PBE+D3(BJ) gives an isolated sheet of Ga$_{6}$Te$_{3}$Se$_{2}$S (remark: doubtful: it includes the strain energy of another functional's geometry) an E$_{mix}$ (reference: Ga$_{2}$TeSe and Ga$_{2}$TeS sheets of the same type) of -1.828 meV atom⁻¹.